With DFT-r2SCAN, we obtain for GaTiTaO6 (gallium titanium tantalum oxide) (P42nm, No. 102) a powder d of 3.01 pm/V, a largest d with pump and harmonic polarised alike of 3.68 pm/V and a Miller ratio of 0.034 pm/V.
Calculations on ZnGeN2 (I-42d) with DFT-r2SCAN yield a powder d of 4.69 pm/V, a largest d with pump and harmonic polarised alike of 6.41 pm/V and a Miller ratio of 0.048 pm/V.
Calculations on ordered CuIn0.5Al0.5S2 (I-42m, No. 121) with DFT-r2SCAN yield a powder d of 4.92 pm/V, a largest d with pump and harmonic polarised alike of 6.73 pm/V and a Miller ratio of 0.024 pm/V.
With DFT-r2SCAN, we obtain for Ag3NO3Se (R3c, No. 161) a powder d of 11.6 pm/V, a largest d with pump and harmonic polarised alike of 17.2 pm/V and a Miller ratio of 0.166 pm/V.
With DFT-r2SCAN, we obtain for BF6InSr (P1, No. 1) a powder d of 1.74 pm/V, a largest d with pump and harmonic polarised alike of 3.68 pm/V and a Miller ratio of 0.670 pm/V.
With DFT-r2SCAN, we obtain for O9S3Sr (P21, No. 4) a powder d of 1.37 pm/V, a largest d with pump and harmonic polarised alike of 2.25 pm/V and a Miller ratio of 0.415 pm/V.
With DFT-r2SCAN, we obtain for K2Be2Si6O15 (Cmc21) a powder d of 0.08 pm/V, a largest d with pump and harmonic polarised alike of 0.14 pm/V and a Miller ratio of 0.033 pm/V.
Calculations on AuBrF6 (P21, No. 4) with DFT-r2SCAN yield a powder d of 2.75 pm/V, a largest d with pump and harmonic polarised alike of 4.38 pm/V and a Miller ratio of 0.450 pm/V.